At the transition-state theory on ωB97M-V//r2SCAN+rVV10 level, tetrakis(dimethylamido)hafnium adsorbed on a full inhibitor layer of (3-aminopropyl)triethoxysilane (bound by APTES + H* → SiC7H18NO2* + C2H6O; 1.4 per nm²) on amorphous SiO2 surface bearing 4.1 OH groups per nm² (1.45 nm² surface unit cell, gas-phase pressure of 10 Pa) (remark: not checked against measurements; one patch of a glass that a learned potential made; the slab has a lower form; with estimated vibrations) shows a log10 of the fractional coverage of physisorbed or chemisorbed intact molecules in equilibrium with the gas at 250 °C, not counting reactions of -7.8.